Computed values

With r2SCAN+rVV10, we obtain for a wurtzite-phase AlN (0001) layer between two grounded N-terminated NbN (111) contacts (8 cation planes thick, rock-salt NbN strained to fit the film, abrupt single-domain model, at the interface that the polarization points away from) (remark: not checked against measurements; an electrode reconstructed) an areal density of N(film)–Nb(electrode) contacts of 12.0 per nm², a d_min(N_film–Nb_electrode) of 2.37 Å, a mean interfacial bond length between film N and electrode Nb of 2.37 Å, an areal density of Al(film)–Nb(electrode) contacts of 36.0 per nm², a d_min(Al_film–Nb_electrode) of 3.39 Å and a mean interfacial bond length between film Al and electrode Nb of 3.39 Å.